Calculated properties

When InGa<sub>3</sub>Al<sub>2</sub>N<sub>6</sub> [P-4m2] ((001)-plane biaxial strain: +3%) is calculated with DFT (PBE), the a-axis lattice constant is 3.334 Å, the unit-cell edge length c is 13.29 Å, the density is 5.195 g/cm3, the average nearest-neighbor distance ⟨d<sub>NN</sub>⟩ is 1.979 Å, the minimum distance from Ga to its nearest neighbors is 1.989 Å and the maximum first-shell bond length around gallium is 2.001 Å. When orthorhombic osmium diboride [Pmmn] (under an applied pressure of 4 GPa) is calculated with DFT (PBEsol), the near-Fermi-level density of states (DOS, window half-width ≈ 0.2 eV) is 0.202 states/eV per atom.